DFT results

ZnSbAs in P3m1 | DFT-HSE06 | density of electronic states g(E) within roughly 0.2 eV on either side of the Fermi level 0.319 states/eV per atom | average band velocity magnitude at EF 9.548 10⁵ m/s
Na₂YCuI₅Br in P1 | DFT-PBEsol | Debye temperature from elastic wave velocities 110.3 K
Ti₂NiAl₈ in P4/mmm | r²SCAN+SOC | cell volume per atom 15.3 Å³ per atom
Nb4WC2N3 in P-6m2 | MACE-MPA-0 (machine-learned potential) | cell volume per atom 10.9 Å³ per atom
MgLa₂SnO₆ in R3̄, +1.6% uniaxial deformation along [0001] | DFT-r2SCAN | E_strained − E_unstrained 2.163 meV per atom | tension-positive uniaxial stress 3.332 GPa
FeB-type titanium monosilicide in Pnma | DFT-HSE06 | lowest ω_opt(Γ) (< 0 if imaginary) 177.0 cm⁻¹
ordered Hg₀.₈Mg₀.₂S in R3m | DFT-PBEsol | C44 13.85 GPa | Poisson's ratio from the Hill-averaged bulk and shear moduli 0.377 | speed of sound (longitudinal, polycrystalline) 3.492 km/s | shear sound speed (polycrystalline) 1.552 km/s | Debye temperature from elastic wave velocities 178.9 K
Mg₂GaPN₄ in Pmn2₁, biaxially strained by +1.6% in the (001) plane | r²SCAN+D3(BJ) (remark: without LO-TO splitting) | highest phonon wavenumber at q = 0 (without LO–TO splitting) 938 cm⁻¹
Zn₂Ga₂O₅ in R3m | DFT-r2SCAN | calculated lowest direct band-gap energy E_dir 1.729 eV
Ca5Se4Te in Immm | DFT-HSE06 | enthalpy of formation -2.12 eV per atom
HfSeH₂ in R3̄m | r²SCAN+D3(BJ) (remark: without LO-TO splitting) | highest phonon wavenumber at q = 0 (without LO–TO splitting) 1353 cm⁻¹
Y₄ZrScZn₆ in C2/m | DFT-HSE06 | density of electronic states g(E) within roughly 0.4 eV on either side of the Fermi level 0.646 states/eV per atom
Nb₃B₂ in P4/mbm | MACE-MPA-0 (machine-learned potential) (remark: without LO-TO splitting) | highest phonon wavenumber at q = 0 (without LO–TO splitting) 630 cm⁻¹
Sb₄Se₃ in R3̄m | vdW-DF-cx | density of electronic states g(E) within roughly 0.4 eV on either side of the Fermi level 0.112 states/eV per atom
La₂Ir₂Ag in Immm | DFT-PBEsol | lowest ω_opt(Γ) (< 0 if imaginary) 54.35 cm⁻¹
CsRbGeCl4 in I4mm, +2% uniaxial strain along [110], other dimensions held | DFT (LDA) (remark: without LO-TO splitting) | highest phonon wavenumber at q = 0 (without LO–TO splitting) 214 cm⁻¹